| formula | case | method | remark | result |
|---|---|---|---|---|
| clean Ru(0001) surface | reaction Ru(EtCp)2 → C14H17Ru* + H* (by C-H scission; Ru(EtCp)2 = bis(ethylcyclopentadienyl)ruthenium) at a full inhibitor layer of octylphosphonic acid (bound by OctPO3H2 → PC8H18O3* + ½ H2; 5.7 per nm²), less one molecule per cell,, at a gas pressure of 10 Pa, in a 1.57 nm² simulation cell | transition-state theory on r2SCAN+rVV10 | not checked against measurements; from a constrained structure, not a true saddle; the reference layer relaxed to a lower form; with estimated vibrations | Arrhenius activation energy of the reaction from the adsorbed state (250 °C) 3.04 eV; log10 of the prefactor of the reaction from the adsorbed state in s⁻¹ (250 °C) 12.8; log10 of the rate constant of the reaction from the adsorbed state in s⁻¹ (250 °C) -16.4; log10 of the reaction probability per collision (250 °C) -29.8 |
| bare W(110) | reaction HfI4 → HfI3* + I* at a full inhibitor layer of ethanol (bound by EtOH → C2H5O* + ½ H2; 6.7 per nm²), less one molecule per cell,, 1.48 nm² cell, gas at 10 Pa | transition-state theory on r2SCAN+rVV10 | not checked against measurements; from a constrained structure, not a true saddle; the inhibitors move aside, over an unknown barrier; the reference layer relaxed to a lower form; the top may be a constrained point on the way into the layer; with estimated vibrations | Arrhenius activation energy of the reaction from the adsorbed state (250 °C) 0.04 eV; log10 of the prefactor of the reaction from the adsorbed state in s⁻¹ (250 °C) 12.1; log10 of the rate constant of the reaction from the adsorbed state in s⁻¹ (250 °C) 11.7; log10 of the reverse rate constant in s⁻¹ (250 °C) 9.8; log10 of the forward rate per site in s⁻¹, ignoring the reverse reaction (250 °C) 2.2 |
| clean Cu(111) surface | reaction [C7H8N]* + HfCl4 → Cl* + [C7H8N]HfCl3 at a full inhibitor layer of p-toluidine (bound by toluidine → C7H8N* + ½ H2; 4.0 per nm²), at a gas pressure of 10 Pa, in a 1.48 nm² simulation cell | transition-state theory on optB88-vdW//r2SCAN+rVV10 | not checked against measurements; from a constrained structure, not a true saddle; the top may be a constrained point on the way into the layer; with estimated vibrations | Arrhenius activation energy of the reaction from the adsorbed state (250 °C) 0.54 eV; log10 of the rate constant of the reaction from the adsorbed state in s⁻¹ (250 °C) 6.9; log10 of the reaction probability per collision (250 °C) -6.2 |
| amorphous HfO2 with 6.7 OH per nm² | reaction C6H9* + H2O → BuCCH + OH* at a full inhibitor layer of 1-hexyne (bound by BuCCH + OH* → C6H9* + H2O; 5.0 per nm²), 1.19 nm² cell, gas at 10 Pa | transition-state theory on ωB97M-V//r2SCAN+rVV10 | r2SCAN+rVV10 missed its lab check on layers' densities and losses; one patch of a glass that a learned potential made; other bonds change too; the reference surface relaxed to a lower form | Arrhenius activation energy of the reaction from the adsorbed state (250 °C) 0.88 eV; log10 of the rate constant of the reaction from the adsorbed state in s⁻¹ (250 °C) 4.7; log10 of the reverse rate constant in s⁻¹ (250 °C) 3.2; log10 of the reaction probability per collision (250 °C) -4.1 |
| clean Mo(110) surface | reaction Ta(NtBu)(NMe2)3 → Ta(NtBu)(NMe2)2* + NMe2* (Ta(NtBu)(NMe2)3 = (tert-butylimido)tris(dimethylamido)tantalum) at a full inhibitor layer of (dimethylamino)trimethylsilane (bound by SiMe3(NMe2) → SiC5H14N* + ½ H2; 2.0 per nm²), less one molecule per cell,, at a gas pressure of 10 Pa, in a 1.54 nm² simulation cell | transition-state theory on rev-vdW-DF2//r2SCAN+rVV10 | not checked against measurements; with estimated vibrations | Arrhenius activation energy of the reaction from the adsorbed state (250 °C) 0.82 eV; log10 of the rate constant of the reaction from the adsorbed state in s⁻¹ (250 °C) 5.2; log10 of the reverse rate constant in s⁻¹ (250 °C) 7.7; log10 of the forward rate per site in s⁻¹, ignoring the reverse reaction (250 °C) 4.0 |
| non-crystalline SiO2 with 4.1 surface OH groups per square nanometer | reaction O-H* + Ru(EtCp)2 → O-Ru(EtCp)* + EtCpH (Ru(EtCp)2 = bis(ethylcyclopentadienyl)ruthenium) at a full inhibitor layer of benzoic acid (bound by PhCOOH + OH* → C7H5O2* + H2O; 3.4 per nm²), less one molecule per cell,, at a gas pressure of 10 Pa, in a 1.45 nm² simulation cell | transition-state theory on ωB97M-V//r2SCAN+rVV10 | not checked against measurements; one patch of a glass that a learned potential made; the slab has a lower form; with estimated vibrations | Arrhenius activation energy of the reaction from the adsorbed state (250 °C) 3.94 eV; log10 of the rate constant of the reaction from the adsorbed state in s⁻¹ (250 °C) -26.9; log10 of the reverse rate constant in s⁻¹ (250 °C) 5.9; log10 of the reaction probability per collision (250 °C) -32.7 |
| non-crystalline Al2O3 with 7.2 surface OH groups per square nanometer | reaction C8H17S* + H2 → OctSH + H* at a full inhibitor layer of 1-octanethiol (bound by OctSH + OH* → C8H17S* + H2O; 4.5 per nm²), at a gas pressure of 10 Pa, in a 1.11 nm² simulation cell | transition-state theory on rev-vdW-DF2//r2SCAN+rVV10 | r2SCAN+rVV10 missed its lab check on layers' densities and losses; one patch of a glass that a learned potential made; the slab has a lower form | Arrhenius activation energy of the reaction from the adsorbed state (250 °C) 1.37 eV; log10 of the rate constant of the reaction from the adsorbed state in s⁻¹ (250 °C) -1.7; log10 of the reverse rate constant in s⁻¹ (250 °C) 6.4; Arrhenius activation energy of desorption of the gaseous product (250 °C) 0.83 eV; log10 of the rate constant of desorption of the gaseous product in s⁻¹ (250 °C) 11.3; log10 of the reaction probability per collision (250 °C) -16.2 |
| bare TiN(100) | reaction MoO2Cl2 → MoO2Cl* + Cl* at a full inhibitor layer of hexafluoroacetylacetone (enol) (bound by Hhfac → C5HO2F6* + ½ H2; 2.8 per nm²), 1.78 nm² cell, gas at 10 Pa | transition-state theory on optB88-vdW//r2SCAN+rVV10 | not checked against measurements; from a constrained structure, not a true saddle; its electronic state is in doubt; the top may be a constrained point on the way into the layer; with estimated vibrations | Arrhenius activation energy of the reaction from the adsorbed state (400 °C) 1.24 eV; log10 of the rate constant of the reaction from the adsorbed state in s⁻¹ (400 °C) 1.2; log10 of the reverse rate constant in s⁻¹ (400 °C) 8.6; log10 of the forward rate per site in s⁻¹, ignoring the reverse reaction (400 °C) -8.7 |
| β-Si3N4(0001) surface terminated with 6.0 Si-H and 6.0 NH groups per nm² | reaction Si-H* + Ru(EtCp)2 → Si-Ru(EtCp)* + EtCpH (Ru(EtCp)2 = bis(ethylcyclopentadienyl)ruthenium), at a gas pressure of 10 Pa, in a 1.50 nm² simulation cell | transition-state theory on ωB97M-V//r2SCAN+rVV10 | r2SCAN+rVV10 missed its lab check on sticking probabilities | Arrhenius activation energy of the reaction from the adsorbed state (250 °C) 3.13 eV; log10 of the rate constant of the reaction from the adsorbed state in s⁻¹ (250 °C) -17.6; log10 of the reverse rate constant in s⁻¹ (250 °C) 6.1; log10 of the reaction probability per collision (250 °C) -27.4 |
| amorphous WO3 surface bearing 4.1 OH groups per square nanometer, a model of the native oxide on W metal | reaction O-H* + HfCl4 → O-HfCl3* + HCl at a full inhibitor layer of trimethoxy(propyl)silane (bound by Si(nPr)(OMe)3 + H* → SiC5H13O2* + CH4O; 2.0 per nm²), less one molecule per cell,, at a gas pressure of 10 Pa, in a 1.46 nm² simulation cell | transition-state theory on HSE06-D3(BJ)//r2SCAN+rVV10 | not checked against measurements; an unconfirmed saddle; one patch of a glass that a learned potential made; with estimated vibrations | Arrhenius activation energy of the reaction from the adsorbed state (250 °C) 1.34 eV; log10 of the rate constant of the reaction from the adsorbed state in s⁻¹ (250 °C) 0.2; log10 of the reaction probability per collision (250 °C) -2.0 |
| Si(100)-(2×1), with one H on each dimer atom, carrying the product of RuO4 → RuO3* + O* (with further changes of bonds, opening one of the surface's Si-Si bonds, with one of its O inserted into a bond of the surface) | reaction RuO(μ-O)2* + H2 → RuH(OH)(μ-O)2*, at a gas pressure of 10 Pa, in a 1.18 nm² simulation cell | transition-state theory on r2SCAN+rVV10 | not checked against measurements; its electronic state is in doubt; the precursor's own reaction is doubtful; the reference surface relaxed to a lower form; the surface rearranged as it relaxed | Arrhenius activation energy of the reaction from the adsorbed state (250 °C) 0.14 eV; log10 of the prefactor of the reaction from the adsorbed state in s⁻¹ (250 °C) 11.5; log10 of the forward rate per site in s⁻¹, ignoring the reverse reaction (250 °C) 2.7 |
| clean Co(0001) surface | reaction MoO2Cl2 → MoO2Cl2* (between the inhibitors) at a full inhibitor layer of butanal (bound by butanal → C4H7O* + ½ H2; 6.1 per nm²), less one molecule per cell,, at a gas pressure of 10 Pa, in a 1.47 nm² simulation cell | transition-state theory on optB88-vdW//r2SCAN+rVV10 | not checked against measurements; from a constrained structure, not a true saddle; the inhibitors move aside, over an unknown barrier; the reference layer relaxed to a lower form; the top may be a constrained point on the way into the layer; with estimated vibrations | Arrhenius activation energy of the reaction from the adsorbed state (400 °C) 0.71 eV; log10 of the rate constant of the reaction from the adsorbed state in s⁻¹ (400 °C) 6.8; log10 of the reverse rate constant in s⁻¹ (400 °C) 0.8; log10 of the forward rate per site in s⁻¹, ignoring the reverse reaction (400 °C) -2.7 |